Within r²SCAN+rVV10, the ligand transfer F* + Hacac → acac* + HF, which hands acac to a top Si atom (originally bonded to 3 O and 1 F) on amorphous SiO2 surface with an F coverage of 4.1 nm⁻² (A = 1.45 nm² per surface cell) (remark: one patch of a glass that a learned potential made) is found to have a Bader charge of the reacting Si atom in the activated complex of 3.36 e, a Bader charge of the reacting F atom in the activated complex of -0.80 e and a Bader charge of the reacting H atom in the activated complex of 0.70 e.

Within r²SCAN+rVV10, the etch step (*N)2(*NH)SiH + HF(g) → (*N)2(*NH)SiF + H2(g) (HF replacing H) on NH2/NH-terminated β-Si3N4(0001) (6.0 NH2/nm², 6.0 NH/nm²) (1.50 nm² slab model) (remark: charges from the smooth valence density) is found to have a Bader charge Q_B (reacting Si, TS) of 3.07 e and a Bader charge Q_B (reacting F, TS) of -0.80 e.